First-principles data

compound	space group	system	theory	result
Sr3LaWN5	P21/c	-	r2SCAN	formation enthalpy -1.21 eV atom⁻¹
Mn2AlC	P63/mmc	(10-10) slab	PBEsol	work function φ 4.48 eV
MnGeO4	Pmma	-	r2SCAN	largest local moment 2.42 μ_B; saturation magnetic polarisation Js 0.00 T; energy of the lowest non-ferromagnetic order relative to the ferromagnetic state -41 meV per magnetic atom
BaLa2Se4	I-42d	-	r2SCAN	density 6.02 g/cm^3; energy above the convex hull of competing phases 14 meV atom⁻¹; energy of cohesion 5.22 eV atom⁻¹
Lu2RuO5	Pnma	-	r2SCAN	mean atomic volume 13.0 A^3/atom
Cu3AlP2	R-3m	-	r²SCAN+rVV10	formation enthalpy -0.06 eV atom⁻¹
Cr2InSi	P4/nmm	-	r2SCAN	density 6.19 g/cm^3; energy above the convex hull of competing phases 229 meV atom⁻¹; energy of cohesion 3.43 eV atom⁻¹; D(EF) 0.43 per eV per atom
Ba2SmMgN3	P-6m2	-	r2SCAN	formation enthalpy -0.77 eV atom⁻¹
ZrTi2Ni	Cmcm	-	r2SCAN	calculated Eg 0.00 eV
FeScO3	P63cm	-	r²SCAN+U	shear modulus 80 GPa; Young's modulus E 211 GPa
Rh2ZrS5	P-1	-	r²SCAN+rVV10	mean atomic volume 18.9 A^3/atom
Rb3K4Mg8Ga8(NO)F48·H2O	P1	-	HSE06	calculated minimum direct energy gap 3.27 eV; calculated band-gap energy (incl. SOC) 3.27 eV
LaScHfO5	C2/m	-	r2SCAN	calculated minimum direct energy gap 4.40 eV
Co3NiSn2	P4/mmm	-	r2SCAN	mean atomic volume 13.8 A^3/atom
V3Ni20P6	Fm-3m	double counting: fixed, bands: pbesol, kelvin: 600	PBEsol+DMFT at 600 K with a fixed double counting, paramagnetic	paramagnetic DMFT band gap 0.0 eV; DMFT mass renormalization 2.32; γ_DMFT per f.u. 186.3 mJ/(mol K²); largest long-time local moment (z component, paramagnetic DMFT) 2.05 μ_B; largest equal-time local moment ⟨m_z²⟩^(1/2) from dynamical mean-field theory (DMFT) 2.62 μ_B
InMoO3	Pnma	-	r²SCAN+U	density 7.17 g/cm^3; energy above the convex hull of competing phases 71 meV atom⁻¹